According to GGA-PBE, CoAgNi$_2$ (space group P6/mmm, No. 191) (keeping the CoAgCu$_2$ lattice) has a DOS near E$_F$ (about ±0.4 eV) of 1.659 states/eV per atom, a spin polarization near the Fermi level of -52.71 % and a maximum site-projected spin moment of 1.885 μ_B. According to RPBE, SnZnS2 (space group P4/mmm) has a DOS near E$_F$ (about ±0.4 eV) of 0.305 states/eV per atom. At the r2SCAN meta-GGA level, CoMoSi$_4$ (space group Cmme, No. 67) shows a DOS near E$_F$ (about ±0.4 eV) of 0.431 states/eV per atom. According to GFN1-xTB (tight binding), Mo3ReS8 (space group Imm2) (-1% equibiaxial strain in (010)) (remark: doubtful: it relaxed to a cell whose proportions differ from the given one's by over 8%) has a DOS near E$_F$ (about ±0.4 eV) of 0.228 states/eV per atom, a strain energy of 2.082 meV/atom and a direction-averaged in-plane stress σ$_{ip}$ (positive for tension) of -1.836 GPa. According to GGA-PBE, Pd$_3$Co$_3$GeSi$_2$ (space group P-6, No. 174) (↑↓↑↓ spin stacking of (0001) planes) has a DOS near E$_F$ (about ±0.4 eV) of 0.885 states/eV per atom, a maximum site-projected spin moment of 0.521 μ_B and an energy relative to the ferromagnetically initialized state of 20.88 meV per Co atom. At the GGA-PBEsol level, Ti3MoCo8 (space group R3m) shows a DOS near E$_F$ (about ±0.4 eV) of 1.515 states/eV per atom. According to GGA-PBEsol, ordered Hf$_{0.5}$Ti$_{0.5}$NbSi$_4$ (space group Imm2, No. 44) has a DOS near E$_F$ (about ±0.4 eV) of 0.407 states/eV per atom. According to r²SCAN+rVV10, W$_4$As$_3$Te$_2$Br$_3$ (space group Pm, No. 6) has a DOS near E$_F$ (about ±0.4 eV) of 0.462 states/eV per atom. According to r2SCAN meta-GGA, Hf$_8$C$_3$N$_3$ (space group C2/m, No. 12) ((001)-plane biaxial strain: +1%) has a DOS near E$_F$ (about ±0.4 eV) of 0.417 states/eV per atom, a strain energy of 3.092 meV/atom and a direction-averaged in-plane stress σ$_{ip}$ (positive for tension) of 3.900 GPa. According to DFT-LDA, Co$_3$NiSi$_8$ (space group R-3m, No. 166) ((0001)-plane biaxial strain: -3%) has a DOS near E$_F$ (about ±0.4 eV) of 0.251 states/eV per atom, a strain energy of 26.43 meV/atom and a direction-averaged in-plane stress σ$_{ip}$ (positive for tension) of -11.69 GPa. At the GFN1-xTB (tight binding) level, NbMo$_3$Se$_8$ (space group Pmm2, No. 25) (+3% strain along the [001] axis, no transverse cell relaxation) (remark: doubtful: it relaxed to a cell whose proportions differ from the given one's by over 8%) shows a DOS near E$_F$ (about ±0.4 eV) of 0.328 states/eV per atom, a strain energy of 6.378 meV/atom and a uniaxial stress (tension positive) of 3.345 GPa. At the GGA-PBEsol level, PbSiGe$_2$ (space group P3m1, No. 156) ((0001)-plane biaxial strain: +1.6%) shows a DOS near E$_F$ (about ±0.4 eV) of 0.167 states/eV per atom, a strain energy of 4.590 meV/atom and a direction-averaged in-plane stress σ$_{ip}$ (positive for tension) of 1.692 GPa. According to r²SCAN+D3(BJ), Nb3ReS4Se4 (space group P3m1) (-1% equibiaxial strain in (0001)) has a DOS near E$_F$ (about ±0.4 eV) of 0.644 states/eV per atom, a strain energy of 3.185 meV/atom and a direction-averaged in-plane stress σ$_{ip}$ (positive for tension) of -2.385 GPa. According to TPSS, Hf$_2$TaNi$_2$Si$_3$ (space group Cm, No. 8) has a DOS near E$_F$ (about ±0.4 eV) of 0.432 states/eV per atom. According to rev-vdW-DF2, ordered W$_{0.5}$Mo$_{0.5}$PI (space group Pmc2$_1$, No. 26) (ε_[001] = +2%, uniaxial) has a DOS near E$_F$ (about ±0.4 eV) of 0.615 states/eV per atom, a strain energy of 3.003 meV/atom and a uniaxial stress (tension positive) of 2.230 GPa. At the optB88-vdW level, YCu$_4$Al$_8$ (space group I4/mmm, No. 139) ((100)-plane biaxial strain: +2%) shows a DOS near E$_F$ (about ±0.4 eV) of 0.285 states/eV per atom. At the r²SCAN+D3(BJ)-ATM level, Ti$_3$Mo$_3$C$_2$N$_4$ (space group P-3m1, No. 164) shows a DOS near E$_F$ (about ±0.4 eV) of 0.429 states/eV per atom. At the DFT-LDA level, Ni5AuZn6 (space group Pmmm) (+3% biaxial strain in the (100) plane) shows a DOS near E$_F$ (about ±0.4 eV) of 0.410 states/eV per atom, a strain energy of 5.512 meV/atom and a direction-averaged in-plane stress σ$_{ip}$ (positive for tension) of 1.303 GPa. At the r2SCAN meta-GGA level, RuVO$_4$ (space group P-42$_1$m, No. 113) shows a DOS near E$_F$ (about ±0.4 eV) of 0.433 states/eV per atom. According to r2SCAN meta-GGA, Ta$_2$MoCo$_9$ (space group R-3m, No. 166) has a DOS near E$_F$ (about ±0.4 eV) of 0.827 states/eV per atom. At the optB86b-vdW level, Nb$_2$CN (space group Fd-3m, No. 227) shows a DOS near E$_F$ (about ±0.4 eV) of 0.362 states/eV per atom. According to GGA-PBEsol, LiMn$_3$Fe$_2$O$_8$ (space group R3m, No. 160) (under 3 GPa) has a DOS near E$_F$ (about ±0.4 eV) of 0.516 states/eV per atom, a spin polarization near the Fermi level of -95.16 % and a maximum site-projected spin moment of 3.395 μ_B. According to GGA-PBE, HfZrVRe$_3$ (space group P6$_3$mc, No. 186) ((0001) biaxial strain, ε$_∥$ = +3%, ε$_⊥$ = 0) has a DOS near E$_F$ (about ±0.4 eV) of 0.808 states/eV per atom, a strain energy of 50.09 meV/atom and a direction-averaged in-plane stress σ$_{ip}$ (positive for tension) of 14.64 GPa. At the DFT-LDA level, Sr$_3$Ru$_2$O$_5$Br$_2$ (space group I4/mmm, No. 139) shows a DOS near E$_F$ (about ±0.4 eV) of 0.623 states/eV per atom. At the revTPSS level, Co$_9$S$_8$ (space group Fm-3m, No. 225) shows a DOS near E$_F$ (about ±0.4 eV) of 0.425 states/eV per atom. At the r2SCAN meta-GGA level, HfNb$_3$O$_8$ (space group Pmmm, No. 47) ((001)-plane biaxial strain: +0.8%) shows a DOS near E$_F$ (about ±0.4 eV) of 0.435 states/eV per atom, a strain energy of 2.509 meV/atom and a direction-averaged in-plane stress σ$_{ip}$ (positive for tension) of 4.315 GPa. According to optB88-vdW, Hf$_3$WSi$_2$ (space group C2, No. 5) has a DOS near E$_F$ (about ±0.4 eV) of 0.563 states/eV per atom. According to AM05, Nb6WC2N5 (space group P3m1) has a DOS near E$_F$ (about ±0.4 eV) of 0.289 states/eV per atom. According to GGA-PBE, Ni$_7$Al$_2$Ga$_2$ (space group P-6m2, No. 187) has a DOS near E$_F$ (about ±0.4 eV) of 0.645 states/eV per atom. According to GGA-PBEsol, CaRuO$_3$ (space group I4/mcm, No. 140) (keeping the SrRuO$_3$ lattice) has a DOS near E$_F$ (about ±0.4 eV) of 0.600 states/eV per atom, a spin polarization near the Fermi level of -25.13 % and a maximum site-projected spin moment of 1.145 μ_B. According to DFT-LDA, ZrNi$_4$As$_2$ (space group P4$_2$/mnm, No. 136) ((001)-plane biaxial strain: +1%) has a DOS near E$_F$ (about ±0.4 eV) of 0.746 states/eV per atom. According to GGA-PBEsol, ThCoZn$_4$ (space group Cmcm, No. 63) has a DOS near E$_F$ (about ±0.4 eV) of 0.669 states/eV per atom.